Calculated properties

Compound & System & Theory & Distance from the Cr atom to its nearest neighbour, S (charge +3) [Å] & Distance from the Cr atom to its nearest neighbour, S (charge 0) [Å] \\
\hline
sphalerite (zinc monosulfide) & chromium at an interstitial site ($\mathrm{Cr_{i}}$) & DFT (r2SCAN) & 2.55 & 2.34 \\